{"formula": "Mo₆AuTe₆", "sg": "C2", "xc": "r2SCAN+rVV10", "plasma frequency [eV]": 1.38, "r.m.s. Fermi speed [×10⁵ m/s]": 2.30, "λ × ρ0 [×10⁻¹⁶ Ω m²]": 66.5, "ωp,min [eV]": 0.96, "largest principal value of ωp [eV]": 1.77, "product of resistivity and electron mean free path along the most favourable axis [×10⁻¹⁶ Ω m²]": 51.5}
{"formula": "PdYAs", "sg": "P6₃mc", "xc": "r²SCAN", "plasma frequency [eV]": 1.02, "r.m.s. Fermi speed [×10⁵ m/s]": 2.59, "λ × ρ0 [×10⁻¹⁶ Ω m²]": 173, "ωp,min [eV]": 0.71, "largest principal value of ωp [eV]": 1.15, "product of resistivity and electron mean free path along the most favourable axis [×10⁻¹⁶ Ω m²]": 153}
{"formula": "HfScLa₂P₄", "sg": "P2/m", "xc": "r²SCAN", "plasma frequency [eV]": 3.86, "r.m.s. Fermi speed [×10⁵ m/s]": 7.58, "λ × ρ0 [×10⁻¹⁶ Ω m²]": 25.2, "ωp,min [eV]": 3.77, "largest principal value of ωp [eV]": 3.93, "product of resistivity and electron mean free path along the most favourable axis [×10⁻¹⁶ Ω m²]": 24.5}
{"formula": "GaIn₂Sc₉", "sg": "P4/mmm", "xc": "r²SCAN", "plasma frequency [eV]": 2.52, "r.m.s. Fermi speed [×10⁵ m/s]": 3.01, "λ × ρ0 [×10⁻¹⁶ Ω m²]": 25.5, "ωp,min [eV]": 2.31, "largest principal value of ωp [eV]": 2.62, "product of resistivity and electron mean free path along the most favourable axis [×10⁻¹⁶ Ω m²]": 23.7}
{"formula": "Pd₂BaH₄", "sg": "I4₁/a", "xc": "r²SCAN", "plasma frequency [eV]": 2.42, "r.m.s. Fermi speed [×10⁵ m/s]": 3.65, "λ × ρ0 [×10⁻¹⁶ Ω m²]": 32.9, "ωp,min [eV]": 2.17, "largest principal value of ωp [eV]": 2.53, "product of resistivity and electron mean free path along the most favourable axis [×10⁻¹⁶ Ω m²]": 30.8}
{"formula": "Fe2Pd6Ag", "sg": "C2/m", "xc": "r²SCAN", "plasma frequency [eV]": 4.83, "r.m.s. Fermi speed [×10⁵ m/s]": 4.85, "λ × ρ0 [×10⁻¹⁶ Ω m²]": 13.1, "ωp,min [eV]": 4.72, "largest principal value of ωp [eV]": 5.04, "product of resistivity and electron mean free path along the most favourable axis [×10⁻¹⁶ Ω m²]": 12.8}
{"formula": "Ga₃Ir₄MgCa₂", "sg": "P-4m2", "xc": "r²SCAN", "plasma frequency [eV]": 3.35, "r.m.s. Fermi speed [×10⁵ m/s]": 5.12, "λ × ρ0 [×10⁻¹⁶ Ω m²]": 24.5, "ωp,min [eV]": 2.50, "largest principal value of ωp [eV]": 3.70, "product of resistivity and electron mean free path along the most favourable axis [×10⁻¹⁶ Ω m²]": 20.1}
{"formula": "Au₂ZrMg₃", "sg": "Pmc2₁", "xc": "r²SCAN", "plasma frequency [eV]": 3.46, "r.m.s. Fermi speed [×10⁵ m/s]": 4.10, "λ × ρ0 [×10⁻¹⁶ Ω m²]": 18.2, "ωp,min [eV]": 3.01, "largest principal value of ωp [eV]": 4.23, "product of resistivity and electron mean free path along the most favourable axis [×10⁻¹⁶ Ω m²]": 13.4}
{"formula": "AgHf₃C", "sg": "Cmcm", "xc": "r²SCAN", "plasma frequency [eV]": 2.99, "r.m.s. Fermi speed [×10⁵ m/s]": 3.45, "λ × ρ0 [×10⁻¹⁶ Ω m²]": 19.7, "ωp,min [eV]": 2.38, "largest principal value of ωp [eV]": 3.51, "product of resistivity and electron mean free path along the most favourable axis [×10⁻¹⁶ Ω m²]": 14.9}
{"formula": "Ba2CuAu6Ge", "sg": "R-3m", "xc": "r²SCAN", "plasma frequency [eV]": 4.08, "r.m.s. Fermi speed [×10⁵ m/s]": 5.91, "λ × ρ0 [×10⁻¹⁶ Ω m²]": 19.7, "ωp,min [eV]": 3.22, "largest principal value of ωp [eV]": 4.45, "product of resistivity and electron mean free path along the most favourable axis [×10⁻¹⁶ Ω m²]": 16.8}
{"formula": "BiGa₆In₁₂", "sg": "P-1", "xc": "r²SCAN", "plasma frequency [eV]": 4.62, "r.m.s. Fermi speed [×10⁵ m/s]": 7.22, "λ × ρ0 [×10⁻¹⁶ Ω m²]": 17.9, "ωp,min [eV]": 4.13, "largest principal value of ωp [eV]": 5.07, "product of resistivity and electron mean free path along the most favourable axis [×10⁻¹⁶ Ω m²]": 15.4}
{"formula": "Mg9Cu2Al3Si7", "sg": "P-6", "xc": "r²SCAN", "plasma frequency [eV]": 3.10, "r.m.s. Fermi speed [×10⁵ m/s]": 6.47, "λ × ρ0 [×10⁻¹⁶ Ω m²]": 35.4, "ωp,min [eV]": 1.35, "largest principal value of ωp [eV]": 5.02, "product of resistivity and electron mean free path along the most favourable axis [×10⁻¹⁶ Ω m²]": 14.4}
{"formula": "Ag2Zn8Ga", "sg": "C2/m", "xc": "r²SCAN", "plasma frequency [eV]": 8.47, "r.m.s. Fermi speed [×10⁵ m/s]": 12.4, "λ × ρ0 [×10⁻¹⁶ Ω m²]": 8.98, "ωp,min [eV]": 7.15, "largest principal value of ωp [eV]": 9.21, "product of resistivity and electron mean free path along the most favourable axis [×10⁻¹⁶ Ω m²]": 7.58}
{"formula": "Au₃Ag", "sg": "I4/mmm", "xc": "r²SCAN", "plasma frequency [eV]": 8.33, "r.m.s. Fermi speed [×10⁵ m/s]": 13.3, "λ × ρ0 [×10⁻¹⁶ Ω m²]": 9.59, "ωp,min [eV]": 8.20, "largest principal value of ωp [eV]": 8.59, "product of resistivity and electron mean free path along the most favourable axis [×10⁻¹⁶ Ω m²]": 9.00}
{"formula": "OsTlOBr₄", "sg": "C2/m", "xc": "r2SCAN+rVV10", "plasma frequency [eV]": 2.26, "r.m.s. Fermi speed [×10⁵ m/s]": 3.78, "λ × ρ0 [×10⁻¹⁶ Ω m²]": 41.6, "ωp,min [eV]": 0.85, "largest principal value of ωp [eV]": 3.49, "product of resistivity and electron mean free path along the most favourable axis [×10⁻¹⁶ Ω m²]": 19.4}
{"formula": "Ba2Mg17", "sg": "R-3m", "xc": "r²SCAN", "plasma frequency [eV]": 3.28, "r.m.s. Fermi speed [×10⁵ m/s]": 4.45, "λ × ρ0 [×10⁻¹⁶ Ω m²]": 22.0, "ωp,min [eV]": 3.15, "largest principal value of ωp [eV]": 3.53, "product of resistivity and electron mean free path along the most favourable axis [×10⁻¹⁶ Ω m²]": 19.5}
{"formula": "lanthanum manganite (LaMnO₃)", "sg": "C2/c", "xc": "r2SCAN+U", "plasma frequency [eV]": 1.47, "r.m.s. Fermi speed [×10⁵ m/s]": 4.49, "λ × ρ0 [×10⁻¹⁶ Ω m²]": 111, "ωp,min [eV]": 1.36, "largest principal value of ωp [eV]": 1.58, "product of resistivity and electron mean free path along the most favourable axis [×10⁻¹⁶ Ω m²]": 102}
{"formula": "RhBiTe", "sg": "Pmn2₁", "xc": "r²SCAN", "plasma frequency [eV]": 2.47, "r.m.s. Fermi speed [×10⁵ m/s]": 5.16, "λ × ρ0 [×10⁻¹⁶ Ω m²]": 42.6, "ωp,min [eV]": 1.98, "largest principal value of ωp [eV]": 2.84, "product of resistivity and electron mean free path along the most favourable axis [×10⁻¹⁶ Ω m²]": 33.0}
{"formula": "TaIr₂Si", "sg": "Cmcm", "xc": "r²SCAN", "plasma frequency [eV]": 3.73, "r.m.s. Fermi speed [×10⁵ m/s]": 4.73, "λ × ρ0 [×10⁻¹⁶ Ω m²]": 18.6, "ωp,min [eV]": 2.87, "largest principal value of ωp [eV]": 4.85, "product of resistivity and electron mean free path along the most favourable axis [×10⁻¹⁶ Ω m²]": 12.5}
{"formula": "Y6PtAs2S3", "sg": "C2/m", "xc": "r²SCAN", "plasma frequency [eV]": 2.61, "r.m.s. Fermi speed [×10⁵ m/s]": 3.48, "λ × ρ0 [×10⁻¹⁶ Ω m²]": 27.7, "ωp,min [eV]": 1.89, "largest principal value of ωp [eV]": 3.19, "product of resistivity and electron mean free path along the most favourable axis [×10⁻¹⁶ Ω m²]": 20.6}
{"formula": "La2Ga2Si", "sg": "C2/m", "xc": "r²SCAN", "plasma frequency [eV]": 2.71, "r.m.s. Fermi speed [×10⁵ m/s]": 3.41, "λ × ρ0 [×10⁻¹⁶ Ω m²]": 24.5, "ωp,min [eV]": 2.50, "largest principal value of ωp [eV]": 3.00, "product of resistivity and electron mean free path along the most favourable axis [×10⁻¹⁶ Ω m²]": 19.5}
{"formula": "Ni₅HfSb", "sg": "P4/mmm", "xc": "r²SCAN", "plasma frequency [eV]": 2.30, "r.m.s. Fermi speed [×10⁵ m/s]": 2.40, "λ × ρ0 [×10⁻¹⁶ Ω m²]": 25.6, "ωp,min [eV]": 1.98, "largest principal value of ωp [eV]": 2.45, "product of resistivity and electron mean free path along the most favourable axis [×10⁻¹⁶ Ω m²]": 22.4}
{"formula": "CuSr₄", "sg": "Pm-3m", "xc": "r²SCAN", "plasma frequency [eV]": 3.12, "r.m.s. Fermi speed [×10⁵ m/s]": 4.71, "λ × ρ0 [×10⁻¹⁶ Ω m²]": 25.4, "current spin polarization [%]": 9}
{"formula": "Ni₅Mn₃", "sg": "Cmmm", "xc": "r²SCAN", "plasma frequency [eV]": 3.62, "r.m.s. Fermi speed [×10⁵ m/s]": 3.03, "λ × ρ0 [×10⁻¹⁶ Ω m²]": 13.6, "ωp,min [eV]": 3.29, "largest principal value of ωp [eV]": 3.79, "product of resistivity and electron mean free path along the most favourable axis [×10⁻¹⁶ Ω m²]": 11.1}
{"formula": "Al₇Au₃Ho", "sg": "R-3c", "xc": "r²SCAN", "plasma frequency [eV]": 3.55, "r.m.s. Fermi speed [×10⁵ m/s]": 6.96, "λ × ρ0 [×10⁻¹⁶ Ω m²]": 28.6, "ωp,min [eV]": 2.13, "largest principal value of ωp [eV]": 4.08, "product of resistivity and electron mean free path along the most favourable axis [×10⁻¹⁶ Ω m²]": 22.3}
{"formula": "Y3MgRh2", "sg": "P4/mmm", "xc": "r²SCAN", "plasma frequency [eV]": 4.35, "r.m.s. Fermi speed [×10⁵ m/s]": 5.39, "λ × ρ0 [×10⁻¹⁶ Ω m²]": 15.0, "ωp,min [eV]": 3.62, "largest principal value of ωp [eV]": 4.67, "product of resistivity and electron mean free path along the most favourable axis [×10⁻¹⁶ Ω m²]": 13.9}
{"formula": "MoSc", "sg": "Imma", "xc": "r²SCAN", "plasma frequency [eV]": 4.04, "r.m.s. Fermi speed [×10⁵ m/s]": 3.44, "λ × ρ0 [×10⁻¹⁶ Ω m²]": 11.4, "ωp,min [eV]": 2.72, "largest principal value of ωp [eV]": 4.81, "product of resistivity and electron mean free path along the most favourable axis [×10⁻¹⁶ Ω m²]": 8.31}
{"formula": "InNi₆Si", "sg": "P4/mmm", "xc": "r²SCAN", "plasma frequency [eV]": 2.61, "r.m.s. Fermi speed [×10⁵ m/s]": 2.56, "λ × ρ0 [×10⁻¹⁶ Ω m²]": 21.5, "ωp,min [eV]": 2.29, "largest principal value of ωp [eV]": 2.75, "product of resistivity and electron mean free path along the most favourable axis [×10⁻¹⁶ Ω m²]": 18.4}
{"formula": "Au₂Pd₈Fe", "sg": "C2/m", "xc": "r²SCAN", "plasma frequency [eV]": 4.32, "r.m.s. Fermi speed [×10⁵ m/s]": 3.80, "λ × ρ0 [×10⁻¹⁶ Ω m²]": 14.4, "ωp,min [eV]": 4.04, "largest principal value of ωp [eV]": 4.79, "product of resistivity and electron mean free path along the most favourable axis [×10⁻¹⁶ Ω m²]": 13.1}
{"formula": "AuPtSr₂P₂", "sg": "P-6m2", "xc": "r²SCAN", "plasma frequency [eV]": 3.90, "r.m.s. Fermi speed [×10⁵ m/s]": 8.44, "λ × ρ0 [×10⁻¹⁶ Ω m²]": 28.6, "ωp,min [eV]": 0.24, "largest principal value of ωp [eV]": 4.77, "product of resistivity and electron mean free path along the most favourable axis [×10⁻¹⁶ Ω m²]": 19.1}
{"formula": "Zn₁₁AgLa", "sg": "C2/m", "xc": "r²SCAN", "plasma frequency [eV]": 5.24, "r.m.s. Fermi speed [×10⁵ m/s]": 8.51, "λ × ρ0 [×10⁻¹⁶ Ω m²]": 16.1, "ωp,min [eV]": 4.41, "largest principal value of ωp [eV]": 6.36, "product of resistivity and electron mean free path along the most favourable axis [×10⁻¹⁶ Ω m²]": 11.9}
{"formula": "Al₄Pd₆Sr", "sg": "P-6m2", "xc": "r²SCAN", "plasma frequency [eV]": 3.86, "r.m.s. Fermi speed [×10⁵ m/s]": 4.97, "λ × ρ0 [×10⁻¹⁶ Ω m²]": 18.7, "ωp,min [eV]": 3.83, "largest principal value of ωp [eV]": 3.92, "product of resistivity and electron mean free path along the most favourable axis [×10⁻¹⁶ Ω m²]": 15.9}